DFT (PBE) run on AlTlPAs (P3m1), neutral thallium vacancy defect (VTl), 36-atom cell (remark: doubtful) finished: total spin magnetic moment of the cell = 0.001 μ_B, largest local spin magnetic moment μ_spin = 0.000 μ_B
PBE+D3 run on InGa3Se4 (P3m1), neutral In vacancy, 32-atom cell (remark: doubtful: the moment doesn't fit the electron count, so bands are partly filled on this k-mesh) finished: total spin magnetic moment of the cell = 0.778 μ_B, largest local spin magnetic moment μ_spin = 0.236 μ_B
PBEsol+D3 run on In, slab model of the (111) surface, about 10 Å thick, with Mg for the outermost In finished: work function φ = 4.06 eV
PET-MAD-S 1.6 (machine-learned potential) run on PtSeTe (P3m1), (11-20) surface, 9.8 Å film finished: surface formation energy = 0.97 J m⁻²
EAM (force field) run on D022 Al3Ti (remark: doubtful: it relaxed to a cell whose proportions differ from the given one's by over 8%) finished: volume = 17.1 Å^3/atom
DFT (PBE) run on In2CS (R3m), (11-20) surface, 7.6 Å film finished: VBM depth below vacuum = 4.90 eV
DFT (PBEsol) run on PdAg3 (I4/mmm), (100) surface, 10.3 Å film finished: density of electronic states g(E) within roughly 0.2 eV on either side of the Fermi level = 0.293 states/eV per atom
DFT (PBEsol) run on ferrite (Fe), (0 0 1) surface, 5.7 Å film finished: magnetic moment per atom = 2.78 μB per atom
MACE-MPA-0 (machine-learned potential) run on GaInO3 (R-3), neutral indium-on-gallium antisite defect (InGa), 40-atom cell, from the pure elements finished: defect formation energy = 0.94 eV
SevenNet-0 (machine-learned potential) run on ZnMg3CdO5 (Cm) finished: Hill shear modulus = 38.67 GPa, Hill-averaged Young's modulus = 103.9 GPa, highest zone-center phonon frequency of the computed cell = 554.1 cm⁻¹, CdZn4O5–CdMg4O5 mixing energy (Cm endmembers as reference) = -4.289 meV/atom
PBE+D3(BJ) run on ζ′-SnAu5, cadmium-on-tin substitution (CdSn), 1 in 4 (remark: doubtful: it includes the strain energy of another functional's geometry) finished: energy of substitution = -0.24 eV
DFT (PBE) run on ZrHfO4 (Cmmm), (1 0 0) surface, 10.2 Å film finished: electron affinity (EA) = 4.55 eV
DFT (PBEsol) run on PdPtTe4 (P2_1/c), (0 0 1) surface, 9.8 Å film finished: average nearest-neighbor distance = 2.684 Å, slab thickness between the outermost nuclei = 8.366 Å, closest atom–atom distance = 2.655 Å
DFT (PBE) run on ZnCdMgTe3 (P3m1), (11-20) surface, 4.5 Å film finished: average nearest-neighbor distance = 2.688 Å, slab thickness between the outermost nuclei = 2.941 Å, closest atom–atom distance = 2.598 Å
r²SCAN+rVV10 run on GeSb2Se4 (R3m) (remark: doubtful) finished: conduction-band effective mass = 0.17 m_0
DFT (PBE) run on Hf3TiNb2N6 (C2/m) finished: volume = 11.1 Å^3/atom
HSEsol run on AlBP2 (P-4m2), silicon-on-phosphorus substitution (SiP), 1 in 16 finished: theoretical widest gap in the density of states around E_F = 0.325 eV, theoretical energy of the lowest unoccupied state relative to the highest occupied state = 0.000 eV
PET-OMat-S (machine-learned potential) run on InAlSb2 (Cm), (010) surface, 5.7 Å film finished: surface formation energy = 0.13 J m⁻²
PET-MAD-S 1.6+D3(BJ) (machine-learned potential) run on In2ZnSe4 (Aem2) finished: formation enthalpy = -0.74 eV/atom
DFT (PBE) run on SnNaS2 (R-3m) finished: density of electronic states g(E) within roughly 0.2 eV on either side of the Fermi level = 0.528 states/eV per atom, average Fermi velocity = 3.544 10⁵ m/s
DFT (PBE) run on GeSi2N4 (P2_1/m), neutral nitrogen vacancy defect (VN) (site 4 of 4), 28-atom cell finished: mean outward NN displacement Δr around the defect = -0.051 Å, maximum atomic displacement in the host lattice = 0.134 Å
DFT (PBEsol) run on L10 PdNi finished: density of electronic states g(E) within roughly 0.4 eV on either side of the Fermi level = 1.502 states/eV per atom, spin polarization near the Fermi level = -56.15 %, largest local spin magnetic moment μ_spin = 0.766 μ_B, free-carrier plasma energy averaged over all directions = 7.081 eV, intraband plasma frequency ω_p (E ∥ ab) = 7.090 eV, c-axis Drude plasma frequency = 7.065 eV
DFT (PBE) run on SnIn3 (Cm), (0 1 0) surface, 5.5 Å film finished: work function φ = 4.06 eV
DFT (PBEsol) run on CoMnVTi (P4mm), (1 1 0) surface, 6.2 Å film finished: density of electronic states g(E) within roughly 0.2 eV on either side of the Fermi level = 1.163 states/eV per atom, spin polarization near the Fermi level = -34.93 %, largest local spin magnetic moment μ_spin = 1.334 μ_B
DFT (PBE) run on Ga4N3As (Pmm2) finished: volume = 14.1 Å^3/atom
DFT (PBEsol) run on MoW2S4Se2, neutral sulfur vacancy defect (VS) (site 2 of 4) in a sheet, 27-atom cell, from the pure elements finished: defect formation energy = 3.10 eV
DFT (PBE) run on Ga5InN6 (P3m1), neutral nitrogen vacancy defect (VN) (site 5 of 6), 36-atom cell, from the pure elements finished: defect formation energy = 3.35 eV
DFT (PBE) run on Ga6Te2SeS3, 2D form finished: highest zone-center phonon frequency of the computed cell = 312.8 cm⁻¹
r²SCAN+D3(BJ) run on SnO, 2D form finished: VBM depth below vacuum = 5.78 eV
DFT (PBE) run on TaHfCN (P1), zirconium-on-hafnium substitution (ZrHf) (site 2 of 3), 1 in 6 finished: density of electronic states g(E) within roughly 0.4 eV on either side of the Fermi level = 0.252 states/eV per atom
PBE+D3(BJ) run on Bi2Te2S (R-3m) finished: softest optical mode frequency at q = 0 (negative if unstable) = 40.87 cm⁻¹
DFT (PBE) run on TiCsBr3 (P6_3/mmc) finished: magnetic moment per atom = 0.28 μB per atom